Computed values

formula	symmetry	case	functional	remark	result
Sn8Ge7Si	P3m1	+0.5% biaxial strain in the (11-20) plane	DFT (r2SCAN)	-	theoretical band gap 0.00 eV
beryllium arsenide BeAs2	No. 14	at 5 GPa	DFT (r2SCAN)	doubtful	electron band mass 0.61 m₀
PtSe5SF2	No. 1	-	hybrid DFT (HSE06)	-	theoretical band gap 1.72 eV
calcium scandium gold germanide CaScAu2Ge2	No. 164	-	SCAN	-	DOS near E_F (about ±0.2 eV) 0.424 states/eV per atom